First-principles data

Crystal & Space group & System & Method & Remark & Defect formation energy [eV] \\
\hline
KFeMo2O8 & P-3m1 & neutral K interstitial, 36-atom cell, from the pure elements & vdW-DF2 & doubtful: it includes the strain energy of another functional's geometry & -2.90 \\
Cd₄Se₃Te & Amm2, orthorhombic & neutral point defect Vac_Cd (next to 4 Se), 32-atom cell, from the pure elements & HSE & doubtful: it includes the strain energy of another functional's geometry & 4.24 \\